DFT results

LiOs2Be7Si2 (space group P3m1) | r2SCAN | resistivity ρ at 300 K 40.2 uOhm cm
ZrCu2P2 (space group P-3m1) | r2SCAN | resistivity ρ at 300 K 22.8 uOhm cm
ThAg2 (space group P6/mmm) | r2SCAN | resistivity ρ at 300 K 20.6 uOhm cm
ScBe2P2 (space group P-3m1) | r2SCAN | resistivity ρ at 300 K 18.1 uOhm cm
TiTcSi4 (space group P4/mmm) | r2SCAN | resistivity ρ at 300 K 23.6 uOhm cm
B1 YSb | r2SCAN | resistivity ρ at 300 K 24.3 uOhm cm
Ta2WOs (space group Fm-3m) | r2SCAN | resistivity ρ at 300 K 8.7 uOhm cm
ScVB4 (space group P6/mmm) | PBEsol | resistivity ρ at 300 K 10.1 uOhm cm
NaZnSb (space group P4/nmm) | PBEsol | resistivity ρ at 300 K 338.8 uOhm cm
Ru2VGa (space group Fm-3m) | r2SCAN | resistivity ρ at 300 K 24.3 uOhm cm
Y3AlBr3 (space group Pm-3m) | r2SCAN | resistivity ρ at 300 K 29.3 uOhm cm
SrPtAs (space group P6_3/mmc) | r2SCAN | resistivity ρ at 300 K 48.3 uOhm cm